YRhTe [F-43m] | vdW-DF3-opt1 | ΔEf: -1.13 eV per atom